Computed values

[MACE-MPA-0 (machine-learned potential)] MgCdSn2O6 in R3: formation energy = -1.9 eV per atom
[LDA] PtPd2NiSi4 in Pm: formation energy = -0.6 eV per atom
[SevenNet-0 (machine-learned potential)] ordered Ge2.5Sn0.5N4 in F-43m: formation energy = 0.0 eV per atom
[PW91] K2BiNbO6 in Fm-3m (remark: doubtful: it includes the strain energy of another functional's geometry): formation energy = -1.8 eV per atom
[r2SCAN] Co2ZrWO8 in Amm2 (remark: not the ground state; doubtful: it includes the strain energy of another functional's geometry): formation energy = -2.0 eV per atom
[PBE] SnHf5N8 in R-3m: formation energy = -1.3 eV per atom
[PET-OMat-S (machine-learned potential)] Pt5Ni3Ge2Si6 in Pm: formation energy = -0.5 eV per atom
[PBEsol] SrZn2As2 in P4/nmm: formation energy = -0.5 eV per atom
[LAK] ordered Sr0.5Ca0.5MnBi2 in P4mm (remark: not the ground state; doubtful: it includes the strain energy of another functional's geometry): formation energy = -0.3 eV per atom
[r2SCAN] HfPtSi4 in Amm2 (remark: doubtful: it includes the strain energy of another functional's geometry): formation energy = -0.1 eV per atom
[PET-MAD-S 1.6+D3(BJ) (machine-learned potential)] ordered InSe0.5S0.5 in P6_3mc: formation energy = -0.7 eV per atom
[PET-MAD-S 1.6 (machine-learned potential)] YB4 in P4/mbm: formation energy = -0.7 eV per atom [experimental value: formation enthalpy = -261.7 kJ/mol (UB4 type, 298 K, reaction calorimetry with Pt)]